Simulation summary

Eu2Ge in Pnma, #62
functional: DFT-PBE
density: 6.98 g/cm³
ΔE vs. competing phases: -28 meV/atom
cohesive energy per atom: 3.15 eV/atom
D(E_F): 0.40 per eV per atom

Cu3SeS5 in Cm, #8
functional: r²SCAN+rVV10
density: 4.68 g/cm³
ΔE vs. competing phases: 36 meV/atom
cohesive energy per atom: 3.56 eV/atom
D(E_F): 0.43 per eV per atom

Au(AsF6)F2 in P-1
functional: r²SCAN+D4
density: 5.01 g/cm³
ΔE vs. competing phases: 24 meV/atom

La2CuCoO6 in R-3
functional: DFT (r2SCAN)
density: 7.24 g/cm³
ΔE vs. competing phases: -10 meV/atom
cohesive energy per atom: 5.77 eV/atom

CsMgAs in P4/nmm
functional: DFT (r2SCAN)
density: 4.13 g/cm³
ΔE vs. competing phases: -137 meV/atom
cohesive energy per atom: 2.59 eV/atom

antiperovskite Sc3AlC in Pm-3m, #221
functional: DFT-PBE
density: 3.15 g/cm³
cohesive energy per atom: 5.33 eV/atom
D(E_F): 0.12 per eV per atom

Mg3InB in Pm-3m, #221
functional: DFT (r2SCAN)
density: 3.35 g/cm³
ΔE vs. competing phases: 280 meV/atom
cohesive energy per atom: 2.60 eV/atom
D(E_F): 0.37 per eV per atom

CmBO3 in P-1
functional: DFT (r2SCAN)
density: 8.06 g/cm³
ΔE vs. competing phases: 19 meV/atom
cohesive energy per atom: 6.87 eV/atom

cobaltic fluoride in P4_2/mnm, #136
functional: r²SCAN+U
density: 4.02 g/cm³
measured: CoF3 (phase not stated): density = 3.88 g/cm³ (hexagonal crystals)

TaRhB in Pnma, #62
functional: DFT-PBE
density: 13.16 g/cm³
ΔE vs. competing phases: 111 meV/atom
cohesive energy per atom: 7.28 eV/atom
D(E_F): 0.66 per eV per atom

Li5Ca2Zr3N7 in R3m
functional: DFT (r2SCAN)
density: 4.26 g/cm³
ΔE vs. competing phases: 49 meV/atom
cohesive energy per atom: 4.96 eV/atom

Rb2OsO4 in I4/mmm
functional: DFT (r2SCAN)
density: 6.51 g/cm³
cohesive energy per atom: 4.45 eV/atom
D(E_F): 0.36 per eV per atom

HgIn2SiTe4 in I-42m, #121
functional: r²SCAN+rVV10
density: 6.58 g/cm³
cohesive energy per atom: 2.77 eV/atom
D(E_F): 0.042 per eV per atom

NiVSe in Pnma, #62
functional: DFT-PBE
density: 7.58 g/cm³
ΔE vs. competing phases: 375 meV/atom
cohesive energy per atom: 4.40 eV/atom
D(E_F): 0.89 per eV per atom

PdSbO4 in I4_1md, #109
functional: DFT (r2SCAN)
density: 6.99 g/cm³
ΔE vs. competing phases: -17 meV/atom
cohesive energy per atom: 4.05 eV/atom
D(E_F): 0.12 per eV per atom

Cu2O(SeO4) in C2/m, #12
functional: DFT (r2SCAN)
density: 4.65 g/cm³
ΔE vs. competing phases: 58 meV/atom
cohesive energy per atom: 3.72 eV/atom

TiNbCSe in Pnma, #62
functional: DFT-PBE
density: 6.79 g/cm³
ΔE vs. competing phases: 15 meV/atom
cohesive energy per atom: 6.59 eV/atom
D(E_F): 0.35 per eV per atom

Ba2NdNbO6 in C2/m
functional: DFT-PBE
density: 6.26 g/cm³
ΔE vs. competing phases: -4 meV/atom
measured: Ba2NdNbO6 (Fm-3m): density = 6.534 g/cm³

iron trihydroxide in P6_3, #173
functional: r²SCAN+rVV10
density: 3.45 g/cm³
ΔE vs. competing phases: 27 meV/atom
cohesive energy per atom: 4.20 eV/atom
measured: Fe(OH)3 (phase not stated): density = 3.12 g/cm³, cohesive energy = 2639.8 kJ/mol (298 K)

Hf3Ir3B2As in P-6, #174
functional: DFT (r2SCAN)
density: 15.60 g/cm³
cohesive energy per atom: 7.07 eV/atom
D(E_F): 0.441 per eV per atom

NOCl3 in P2_1/m, #11
functional: r²SCAN+D4
density: 1.77 g/cm³
ΔE vs. competing phases: 78 meV/atom

Hf2Fe2SbTe in P-4m2, #115
functional: DFT-PBE
density: 10.56 g/cm³
ΔE vs. competing phases: 81 meV/atom
cohesive energy per atom: 5.02 eV/atom
D(E_F): 1.08 per eV per atom

wolframite-type MnMoO4 in P2/c
functional: r²SCAN+U
density: 5.20 g/cm³
measured: MnMoO4 (α, C2/m): density = 4.05 g/cm³ (297 K, pycnometry)

trigonal diyttrium dioxide sulfide
functional: r²SCAN+rVV10
density: 4.93 g/cm³
ΔE vs. competing phases: -111 meV/atom
cohesive energy per atom: 7.06 eV/atom
measured: density = 4.86 g/cm³ (trigonal, 293 K)

MnFeO(PO4) in C2/c, #15
functional: r²SCAN+U
density: 4.01 g/cm³

HoLuS3 in R3, #146
functional: r²SCAN+rVV10
density: 5.79 g/cm³

Cs5Cd2Tl10 in C2/m, #12
functional: DFT-PBEsol
density: 7.51 g/cm³
D(E_F): 0.21 per eV per atom

YbNi2H7 in P6/mmm, #191
functional: DFT (r2SCAN)
density: 7.22 g/cm³
ΔE vs. competing phases: 144 meV/atom
cohesive energy per atom: 2.96 eV/atom
D(E_F): 0.30 per eV per atom

MnNi2GaH in P4/mmm, #123
functional: DFT (r2SCAN)
density: 8.08 g/cm³
ΔE vs. competing phases: 71 meV/atom
cohesive energy per atom: 3.78 eV/atom
D(E_F): 0.45 per eV per atom

PaN2 in P2_1/c, #14
functional: DFT (r2SCAN)
density: 10.61 g/cm³
cohesive energy per atom: 6.92 eV/atom

CuCr2Te4 in Fd-3m
functional: DFT-PBE
density: 6.39 g/cm³
ΔE vs. competing phases: -30 meV/atom
cohesive energy per atom: 3.27 eV/atom
D(E_F): 0.40 per eV per atom
measured: density = 6.67 g/cm³ (spinel)

BaIr2P2 in I4/mmm, #139
functional: DFT-PBE
density: 9.60 g/cm³
ΔE vs. competing phases: -65 meV/atom
cohesive energy per atom: 5.57 eV/atom
D(E_F): 0.53 per eV per atom